Computed values

| Compound | Symmetry | Case | Functional | Remark | Atomic volume [Å³ per atom] |
|---|---|---|---|---|---|
| tetragonal MgCd2Zn2O5 | I-4m2 | ε_biax = +1.6% in the (001) plane | r2SCAN | - | 13.6 |
| monoclinic ZrTaW2C4 | C2/m | - | r2SCAN | - | 11.2 |
| CBrN | P4/nmm | at 1.5 GPa | HSE06+D3 | - | 20.9 |
| Ru4IrNi | P3m1 | - | PET-OMat-S (machine-learned potential) | - | 13.5 |
| rhombohedral V3ZrS8 | R-3m | - | rev-vdW-DF2 | - | 18.7 |
| tetragonal DyRu2Pb2 | I4/mmm | - | PBEsol | - | 22.5 |
| tetragonal Ti2CrIr2NiGa2 | P-4m2 | - | r2SCAN | doubtful | 13.8 |
| tetragonal CuSn2O3 | P4mm | ε_[110] = +1.5%, uniaxial | r2SCAN+D3(BJ) | - | 16.0 |
| tetragonal Mg4LaGa3 | P4/mmm | - | PBEsol | - | 22.1 |
| C4H6Cl10Ge4 | P-1 | +1% uniaxial strain along [010] | r2SCAN+D3(BJ)-ATM | - | 19.6 |
| tetragonal Ti2Fe | I4/mmm | ε_biax = +1% in the (110) plane | r2SCAN | - | 14.2 |
| monoclinic Au2CuSn4 | C2/m | pressurized to 1 GPa | r2SCAN | - | 21.8 |